Calculated properties

3R-silver indium oxide by r²SCAN -> energy relative to competing phases -31 meV/atom
CdCuPd2 [Fm-3m, No. 225] by r²SCAN -> energy relative to competing phases 8 meV/atom, DOS at the Fermi level 0.19 per eV per atom
GaZnBa [Pmma, No. 51] by r²SCAN -> energy relative to competing phases 39 meV/atom
Ba2PI2 [C2/m, No. 12] by r2SCAN+rVV10 -> energy relative to competing phases 44 meV/atom
CoNiF6 [R-3, No. 148] by r2SCAN+U -> energy relative to competing phases 28 meV/atom
Os2SbAsTe2 [P-1, No. 2] by r²SCAN -> energy relative to competing phases 22 meV/atom
C2NCl5 [P21/m, No. 11] by r2SCAN+D4 -> energy relative to competing phases 189 meV/atom
ZnMnF4 [I41md] by r²SCAN -> energy relative to competing phases 6 meV/atom
Mn3Ge2As [Cmcm] by r²SCAN -> energy relative to competing phases 12 meV/atom, DOS at the Fermi level 0.32 per eV per atom
Fe7Mn2Li7O16 [P1, No. 1] by r²SCAN -> energy relative to competing phases 14 meV/atom
TlRbSe2 [I4/mcm, No. 140] by r2SCAN+rVV10 -> energy relative to competing phases -49 meV/atom
CoLiF4 [Cc, No. 9] by r²SCAN -> energy relative to competing phases 22 meV/atom
niobia [C2/m, No. 12] by r2SCAN+rVV10 -> energy relative to competing phases 45 meV/atom
Os2LiKO6 [P63/mmc, No. 194] by r²SCAN -> energy relative to competing phases 30 meV/atom
ZnLaNS [R3m, No. 160] by r2SCAN+rVV10 -> energy relative to competing phases 27 meV/atom
potassium hexachlorotantalate(V) [C2/m, No. 12] by r2SCAN+rVV10 -> energy relative to competing phases 12 meV/atom